Computed values

rhombohedral Ni3ZnO7 (space group R-3)
functional: r2SCAN+U
rms displacement along one axis at 0 K (Zn): 0.041 Å
rms displacement along one axis at 0 K (Ni): 0.033 Å
rms displacement along one axis at 0 K (O): 0.050 Å